Simulation summary

## La2Mg16Sn (space group R3m)
r2SCAN results
nearest neighbours (Mg–Mg): 2.94 Å
nearest neighbours (Mg–Sn): 2.94 Å
nearest neighbours (La–Sn): 3.42 Å
nearest neighbours (La–Mg): 3.60 Å